| Crystal | System | Functional | Remark | Result |
|---|---|---|---|---|
| gaseous GeEt2 | name: diethylgermanium | G0W0@ωB97X-D3(BJ)//ωB97X-D3(BJ) | not checked against measurements | IE of occupied level 12, numbered from the top with degenerate levels merged 20.6 eV; IE of occupied level 13, numbered from the top with degenerate levels merged 23.9 eV |
| gaseous C6F14 | name: perfluorohexane | G0W0@ωB97X-D3(BJ)//ωB97X-D3(BJ) | not checked against measurements | IE of occupied level 12, numbered from the top with degenerate levels merged 20.5 eV; IE of occupied level 13, numbered from the top with degenerate levels merged 20.7 eV; IE of occupied level 14, numbered from the top with degenerate levels merged 21.3 eV; IE of occupied level 15, numbered from the top with degenerate levels merged 21.7 eV; IE of occupied level 16, numbered from the top with degenerate levels merged 22.0 eV; IE of occupied level 17, numbered from the top with degenerate levels merged 23.0 eV |